* quartz (silicon dioxide) (P3221, no. 154), vacancy–H complex (Vac(Si)–H(i)), net charge -3 e: DFT-r2SCAN Bader effective charge of an individual Si atom at a distance of 4.6 Å from the defect center 3.21 e, Bader effective charge of an individual O atom at a distance of 4.6 Å from the defect center -1.61 e, Bader effective charge of an individual O atom at a distance of 4.8 Å from the defect center -1.61 e, Bader effective charge of an individual Si atom at a distance of 5.5 Å from the defect center 3.18 e, Bader effective charge of an individual O atom at a distance of 6.1 Å from the defect center -1.60 e
* bare Si(100), with buckled dimers (p(2×2)), surface Si atom (bonded to 3 Si, and to N of the adsorbate; 0.4 Å below the adsorbate-free surface's top heavy atom; one of 2 alike) beside intact adsorbed SiH(NMe2)3, coverage 0.85 per nm²: r²SCAN on r²SCAN+rVV10 geometries (remark: at best metastable, as a reacted form is lower) Bader charge on Si in the ground state 0.22 e, Bader charge of Si with the core hole (hole charge included) -0.63 e, CLS_max − CLS_min for Si 2p3/2 over like atoms (initial state) 0.07 eV